First-principles data

InBNAs (P3m1, trigonal) / r2SCAN+rVV10 / E_f: -0.1 eV/atom
CaMg14Nb (P-6m2) / PBE / mean density of states in a window of roughly ±0.4 eV centred on EF: 0.614 states/eV per atom
Ge3SiO8 (R-3, rhombohedral), (10-10) biaxial strain, ε∥ = -3%, ε⊥ = 0 / rigid-ion Morse (force field) / strain-induced change in total energy: 37.28 meV per atom / mean in-plane normal stress in the tension-positive convention: -24.83 GPa
Heusler LiAg2In / PBEsol / mean density of states in a window of roughly ±0.2 eV centred on EF: 0.270 states/eV per atom / average Fermi velocity: 12.64 10⁵ m/s / Voigt–Reuss–Hill shear modulus: 20.55 GPa / VRH-averaged elastic modulus E: 56.53 GPa / elastic stiffness constant C11: 82.95 GPa / elastic stiffness constant C12: 71.88 GPa
Zn2SnGeO6 (R3), +2% uniaxial strain along [0001], other dimensions held / LDA / calculated energy band gap: 1.9 eV
defect chalcopyrite HgIn2Te4 (I-4, tetragonal) / PBEsol / calculated energy band gap: 0.5 eV; vs observed: band gap = 0.86 eV (defect chalcopyrite (uncertain), 298 K)
Ba2NbRuO6 (Fm-3m, cubic) / r2SCAN / V/N: 13 A^3/atom
Co2Cu3 (R-3m), +1% biaxial strain in the (0001) plane, other dimensions held / PBE / mean distance to the closest neighbouring atom: 2.536 Å / minimum distance from Cu to its nearest neighbors: 2.536 Å / distance from copper to the furthest atom in its first coordination sphere: 2.592 Å
beta-SnS (Cmcm), +1.6% uniaxial strain along [001] / rev-vdW-DF2 / lattice parameter a: 4.056 Å / unit-cell edge length b: 11.49 Å / unit-cell edge length c: 4.167 Å / crystallographic density Dx: 5.156 g/cm^3 / mean distance to the closest neighbouring atom: 2.601 Å / minimum distance from S to its nearest neighbors: 2.601 Å; vs observed: unstrained SnS (herzenbergite, Pnma): density = 5.197 g/cm³ (calculated from X-ray cell)
SnGe (F-43m), at 4 GPa / GFN1-xTB (tight binding) (remark: without LO-TO splitting) / maximum zone-center phonon frequency (no LO-TO splitting): 251 cm^-1
Ge3Si7 (Imm2), at 2 GPa / PBEsol / V/N: 20 A^3/atom
ScIn4GaN6 (P3m1, trigonal) / SCAN / calculated energy band gap: 0.7 eV